DFT results

Within DFT (PBEsol), a (001) superlattice composed of the perovskites BaTiO3 and BaZrO3 (3+1 cation planes per period, relaxed, Pmc21 (#26), axes of the pseudocubic cell with a ≤ b) (remark: the same calculation in r2SCAN+rVV10 missed its lab check; the cell is polar, so this may be a frozen ferroelectric's response) is found to have a wavenumber of the soft transverse optical phonon polarised along a of 154 1/cm, a soft-mode frequency along the b axis of 154 1/cm, a soft phonon frequency for polarization along c of 140 1/cm, a soft-mode fraction of the ionic dielectric constant along a of 0.14, a soft-mode share of the b-axis lattice permittivity of 0.14 and a Δε_soft/ε_ion along c of 0.85.

perovskite-type CaTiO3 with 1 W on the Ti sublattice and 1 vacancy on the Ca sublattice per 8 formula units (minimum-energy configuration among those sampled, fully optimized, P1 symmetry, a ≤ b ≤ c in pseudocubic notation) was studied in DFT (LDA) (remark: the same calculation in r2SCAN+rVV10 missed its lab check; the perovskite cell's tilts and polarity may come from its cation order; the cell is polar, so this may be a frozen ferroelectric's response), where its wavenumber of the soft transverse optical phonon polarised along a equals 66 1/cm, its soft-mode frequency along the b axis equals 89 1/cm, its soft phonon frequency for polarization along c equals 66 1/cm, its soft-mode fraction of the ionic dielectric constant along a equals 0.27, its soft-mode share of the b-axis lattice permittivity equals 0.20 and its Δε_soft/ε_ion along c equals 0.12.

Within DFT (LDA), the anatase polymorph of TiO2 with 1 Sc and 1 P incorporated substitutionally at Ti sites for every 16 formula units (lowest-energy config. found, stress σ = 0, s.g. P1, ideal anatase axes a ≤ b) (remark: the same calculation in r2SCAN+rVV10 missed its lab check; the cell is polar, so this may be a frozen ferroelectric's response) is found to have a wavenumber of the soft transverse optical phonon polarised along a of 67 1/cm, a soft-mode frequency along the b axis of 249 1/cm, a soft phonon frequency for polarization along c of 326 1/cm, a soft-mode fraction of the ionic dielectric constant along a of 0.16, a soft-mode share of the b-axis lattice permittivity of 0.12 and a Δε_soft/ε_ion along c of 0.33.

a BaTiO3-based perovskite alloy with 1 Zn on the Ti sublattice and 2 La on the Ba sublattice per 8 formula units (stress-free monoclinic Cm phase, most stable ordering found, pseudocubic frame with a ≤ b ≤ c) was studied in DFT (LDA) (remark: the same calculation in r2SCAN+rVV10 missed its lab check; the cell is polar, so this may be a frozen ferroelectric's response), where its wavenumber of the soft transverse optical phonon polarised along a equals 49 1/cm, its soft-mode frequency along the b axis equals 147 1/cm, its soft phonon frequency for polarization along c equals 147 1/cm, its soft-mode fraction of the ionic dielectric constant along a equals 0.84, its soft-mode share of the b-axis lattice permittivity equals 0.14 and its Δε_soft/ε_ion along c equals 0.14.

Within r2SCAN+rVV10, rock-salt ZnO with 4 Be for Zn in 16 formula units (one quasi-random cell, stress-free, space group P1, pseudocubic axes a ≤ b ≤ c) (remark: this method missed its lab check; the rock-salt cell is probably only metastable; the rock-salt cell is far from its ideal form; functionals give different forms of the rock-salt cell) is found to have a wavenumber of the soft transverse optical phonon polarised along a of 61 1/cm, a soft-mode frequency along the b axis of 61 1/cm, a soft phonon frequency for polarization along c of 61 1/cm, a soft-mode fraction of the ionic dielectric constant along a of 0.08, a soft-mode share of the b-axis lattice permittivity of 0.22 and a Δε_soft/ε_ion along c of 0.41.

Within DFT (PBEsol), Ruddlesden-Popper-type Sr4Ti3O10 with tin substituting for 2 of the titanium atoms in 2 formula units (lowest-energy arrangement found, stress-free, in P21/c, axes from the undistorted RP structure with a ≤ b) (remark: the same calculation in r2SCAN+rVV10 missed its lab check; the Ruddlesden-Popper cell can't hold tilts that may lower it; functionals give different space groups) is found to have a wavenumber of the soft transverse optical phonon polarised along a of 74 1/cm, a soft-mode frequency along the b axis of 74 1/cm, a soft phonon frequency for polarization along c of 180 1/cm, a soft-mode fraction of the ionic dielectric constant along a of 0.14, a soft-mode share of the b-axis lattice permittivity of 0.14 and a Δε_soft/ε_ion along c of 0.12.

Within DFT (PBEsol), perovskite SrTiO3 with 4 Ba for Sr in 8 formula units (one quasi-random cell, (111) film at 0% biaxial strain, space group Cc, pseudocubic axes a ≤ b ≤ c) (remark: the same calculation in r2SCAN+rVV10 missed its lab check; for one orientation of the dopants; the cell is polar, so this may be a frozen ferroelectric's response; r2SCAN+rVV10 missed a lab check of how strain shifts anatase's soft mode; omits the quantum motion that keeps real SrTiO3 non-polar) is found to have a wavenumber of the soft transverse optical phonon polarised along a of 91 1/cm, a soft-mode frequency along the b axis of 136 1/cm, a soft phonon frequency for polarization along c of 136 1/cm, a soft-mode fraction of the ionic dielectric constant along a of 0.21, a soft-mode share of the b-axis lattice permittivity of 0.31 and a Δε_soft/ε_ion along c of 0.31.

the perovskite phase of KTaO3 ((111)-oriented film, biaxial strain +2%, space group Cm (No. 8), pc axes with a ≤ b ≤ c) was studied in DFT (PBEsol) (remark: the same calculation in r2SCAN+rVV10 missed its lab check; functionals disagree on how polar it is; the cell is polar, so this may be a frozen ferroelectric's response; r2SCAN+rVV10 missed a lab check of how strain shifts anatase's soft mode; the soft mode is very sensitive to the pseudopotentials), where its wavenumber of the soft transverse optical phonon polarised along a equals 86 1/cm, its soft-mode frequency along the b axis equals 86 1/cm, its soft phonon frequency for polarization along c equals 136 1/cm, its soft-mode fraction of the ionic dielectric constant along a equals 0.63, its soft-mode share of the b-axis lattice permittivity equals 0.63 and its Δε_soft/ε_ion along c equals 0.74.

SrHfO3 (perovskite, 8 f.u.) with 1 In-for-Hf and 1 Ta-for-Hf substitutions (lowest-energy config. found, stress = 0, SG P-1, pseudocubic a ≤ b ≤ c) was studied in DFT (LDA) (remark: the same calculation in r2SCAN+rVV10 missed its lab check), where its wavenumber of the soft transverse optical phonon polarised along a equals 131 1/cm, its soft-mode frequency along the b axis equals 143 1/cm, its soft phonon frequency for polarization along c equals 211 1/cm, its soft-mode fraction of the ionic dielectric constant along a equals 0.20, its soft-mode share of the b-axis lattice permittivity equals 0.09 and its Δε_soft/ε_ion along c equals 0.12.

B-doped rock-salt MgO (2 B replacing Mg, 1 Mg vacancy, 16 formula units) (lowest arrangement found, stress-free, space group Fmm2, pseudocubic axes a ≤ b ≤ c) was studied in DFT (PBEsol) (remark: the same calculation in r2SCAN+rVV10 missed its lab check), where its wavenumber of the soft transverse optical phonon polarised along a equals 447 1/cm, its soft-mode frequency along the b axis equals 447 1/cm, its soft phonon frequency for polarization along c equals 184 1/cm, its soft-mode fraction of the ionic dielectric constant along a equals 0.13, its soft-mode share of the b-axis lattice permittivity equals 0.13 and its Δε_soft/ε_ion along c equals 0.43.

rocksalt MgO with 1 Li_Mg and 1 F_O per 16 f.u. (lowest-energy config. found, stress = 0, SG I4mm, pseudocubic a ≤ b ≤ c) was studied in DFT (LDA) (remark: the same calculation in r2SCAN+rVV10 missed its lab check), where its wavenumber of the soft transverse optical phonon polarised along a equals 423 1/cm, its soft-mode frequency along the b axis equals 410 1/cm, its soft phonon frequency for polarization along c equals 410 1/cm, its soft-mode fraction of the ionic dielectric constant along a equals 0.57, its soft-mode share of the b-axis lattice permittivity equals 0.23 and its Δε_soft/ε_ion along c equals 0.23.

Within DFT (PBEsol), perovskite BaZrO3:Sn (6 Sn_Zr per 8 f.u.) (single SQS, zero stress, space group P4/mmm, pseudocubic axes a ≤ b ≤ c) (remark: the same calculation in r2SCAN+rVV10 missed its lab check; its symmetry isn't settled) is found to have a wavenumber of the soft transverse optical phonon polarised along a of 117 1/cm, a soft-mode frequency along the b axis of 117 1/cm, a soft phonon frequency for polarization along c of 117 1/cm, a soft-mode fraction of the ionic dielectric constant along a of 0.45, a soft-mode share of the b-axis lattice permittivity of 0.45 and a Δε_soft/ε_ion along c of 0.42.

Within r2SCAN+rVV10, a SrTiO3-based perovskite alloy with 4 Ca on the Sr sublattice and 4 Zr on the Ti sublattice per 8 formula units (single stress-free SQS cell, P1, axes apc ≤ bpc ≤ cpc) (remark: this method missed its lab check; the perovskite cell's tilts and polarity may come from its cation order; the cell is polar, so this may be a frozen ferroelectric's response; omits the quantum motion that keeps real SrTiO3 non-polar) is found to have a wavenumber of the soft transverse optical phonon polarised along a of 77 1/cm, a soft-mode frequency along the b axis of 105 1/cm, a soft phonon frequency for polarization along c of 105 1/cm, a soft-mode fraction of the ionic dielectric constant along a of 0.25, a soft-mode share of the b-axis lattice permittivity of 0.10 and a Δε_soft/ε_ion along c of 0.19.

Within DFT (PBEsol), the perovskite phase of LaLuO3 (film orientation: (111), biaxial strain: +2%, SG: P21/c, axes: pseudocubic, a ≤ b ≤ c) (remark: the same calculation in r2SCAN+rVV10 missed its lab check; r2SCAN+rVV10 missed a lab check of how strain shifts anatase's soft mode) is found to have a wavenumber of the soft transverse optical phonon polarised along a of 127 1/cm, a soft-mode frequency along the b axis of 127 1/cm, a soft phonon frequency for polarization along c of 84 1/cm, a soft-mode fraction of the ionic dielectric constant along a of 0.19, a soft-mode share of the b-axis lattice permittivity of 0.19 and a Δε_soft/ε_ion along c of 0.39.

Within r2SCAN+rVV10, a SrTiO3-based perovskite alloy with 1 Ba on the Sr sublattice and 1 Zr on the Ti sublattice per 8 formula units (one quasi-random cell, stress-free, space group R3, pseudocubic axes a ≤ b ≤ c) (remark: this method missed its lab check; the cell is polar, so this may be a frozen ferroelectric's response; omits the quantum motion that keeps real SrTiO3 non-polar) is found to have a wavenumber of the soft transverse optical phonon polarised along a of 137 1/cm, a soft-mode frequency along the b axis of 137 1/cm, a soft phonon frequency for polarization along c of 137 1/cm, a soft-mode fraction of the ionic dielectric constant along a of 0.26, a soft-mode share of the b-axis lattice permittivity of 0.26 and a Δε_soft/ε_ion along c of 0.26.

Within r2SCAN+rVV10, anatase TiO2 with 1 La for Ti and 1 V for Ti in 16 formula units (lowest arrangement found, stress-free, space group P1, the ideal anatase cell's axes a ≤ b) (remark: this method missed its lab check; the cell is polar, so this may be a frozen ferroelectric's response) is found to have a wavenumber of the soft transverse optical phonon polarised along a of 254 1/cm, a soft-mode frequency along the b axis of 267 1/cm, a soft phonon frequency for polarization along c of 312 1/cm, a soft-mode fraction of the ionic dielectric constant along a of 0.30, a soft-mode share of the b-axis lattice permittivity of 0.24 and a Δε_soft/ε_ion along c of 0.14.

Within DFT (LDA), perovskite SrTiO3 with 2 Ba for Sr and 2 Zr for Ti in 8 formula units (one quasi-random cell, stress-free, space group Cc, pseudocubic axes a ≤ b ≤ c) (remark: the same calculation in r2SCAN+rVV10 missed its lab check; the cell is polar, so this may be a frozen ferroelectric's response; omits the quantum motion that keeps real SrTiO3 non-polar) is found to have a wavenumber of the soft transverse optical phonon polarised along a of 181 1/cm, a soft-mode frequency along the b axis of 181 1/cm, a soft phonon frequency for polarization along c of 156 1/cm, a soft-mode fraction of the ionic dielectric constant along a of 0.11, a soft-mode share of the b-axis lattice permittivity of 0.11 and a Δε_soft/ε_ion along c of 0.14.

Within DFT (PBEsol), the perovskite phase of NaTaO3 (film orientation (001), biaxial strain +2%, space group Cm (No. 8), pseudocubic frame with a ≤ b) (remark: the same calculation in r2SCAN+rVV10 missed its lab check; the cell is polar, so this may be a frozen ferroelectric's response; r2SCAN+rVV10 missed a lab check of how strain shifts anatase's soft mode; the soft mode is very sensitive to the pseudopotentials) is found to have a wavenumber of the soft transverse optical phonon polarised along a of 44 1/cm, a soft-mode frequency along the b axis of 44 1/cm, a soft phonon frequency for polarization along c of 100 1/cm, a soft-mode fraction of the ionic dielectric constant along a of 0.59, a soft-mode share of the b-axis lattice permittivity of 0.79 and a Δε_soft/ε_ion along c of 0.37.

Within DFT (LDA), (Nd + Ta)-doped rutile TiO2 (16-f.u. cell, Ti sites substituted with 1 Nd and 1 Ta) (lowest-energy configuration in the search, zero-stress geometry, symmetry Cm, a ≤ b along the parent rutile axes) (remark: the same calculation in r2SCAN+rVV10 missed its lab check; the rutile cell is partly reconstructed; the rutile cell can't hold a distortion that may lower it; the cell is polar, so this may be a frozen ferroelectric's response; undoped rutile TiO2 comes out much too soft) is found to have a wavenumber of the soft transverse optical phonon polarised along a of 38 1/cm, a soft-mode frequency along the b axis of 38 1/cm, a soft phonon frequency for polarization along c of 63 1/cm, a soft-mode fraction of the ionic dielectric constant along a of 0.19, a soft-mode share of the b-axis lattice permittivity of 0.19 and a Δε_soft/ε_ion along c of 0.43.

perovskite-type BaTiO3 with 1 Zn on the Ti sublattice and 1 vacancy on the O sublattice per 8 formula units (stress-free monoclinic Cm phase, most stable ordering found, pseudocubic frame with a ≤ b ≤ c) was studied in DFT (PBEsol) (remark: the same calculation in r2SCAN+rVV10 missed its lab check; the cell is polar, so this may be a frozen ferroelectric's response), where its wavenumber of the soft transverse optical phonon polarised along a equals 123 1/cm, its soft-mode frequency along the b axis equals 123 1/cm, its soft phonon frequency for polarization along c equals 149 1/cm, its soft-mode fraction of the ionic dielectric constant along a equals 0.15, its soft-mode share of the b-axis lattice permittivity equals 0.15 and its Δε_soft/ε_ion along c equals 0.16.